Simulation summary

Within G0W0 from r2SCAN, K₂CuNbS₄ [Fddd, no. 70] (on the r2SCAN+rVV10 structure) is found to have a calculated energy band gap of 3.47 eV.

Within HSE06 + SOC, Ag₄(SO₄)Te [P2₁3, no. 198] is found to have a relaxation-time-normalized electrical conductivity of the undoped crystal at 900 K of 0.00026 ×10¹⁸ per Ω m s.